amorphous HfO2 with 6.7 OH/nm² after adsorption of 3.3 HF/nm², 1.20 nm² cell by RPBE//r2SCAN+rVV10 (remark: a rebuilt layer, which a real surface needn't reach; one patch of a glass that a learned potential made) => ΔV_vac relative to the unmodified surface, referenced to the bulk-like potential in the slab interior 0.46 eV
restructured bare (0001)-oriented beta-Si3N4 surface after exchanging 2.0 × 10¹⁴ N atoms/cm² for 3 F apiece, 1.50 nm² cell by HSE06//r2SCAN+rVV10 (remark: a rebuilt layer, which a real surface needn't reach) => ΔV_vac relative to the unmodified surface, referenced to the bulk-like potential in the slab interior 0.81 eV
initially bare rutile TiO2(110) surface at HF coverage of 7.8 nm⁻², 1.15 nm² cell by HSE06//r2SCAN+rVV10 (remark: a rebuilt layer, which a real surface needn't reach; sensitive to the slab's thickness) => ΔV_vac relative to the unmodified surface, referenced to the bulk-like potential in the slab interior 0.02 eV
H-terminated Si(111) (one H per top Si atom) with 1.7 HCl per nm² adsorbed, 1.15 nm² cell by HSE06//r2SCAN+rVV10 (remark: a rebuilt layer, which a real surface needn't reach; r2SCAN+rVV10 missed its lab check on level shifts) => ΔV_vac relative to the unmodified surface, referenced to the bulk-like potential in the slab interior 0.50 eV